First-principles data

At the LDA level, InGaPBi (P3m1, No. 156) shows a mean atomic volume of 27.4 Å³/atom.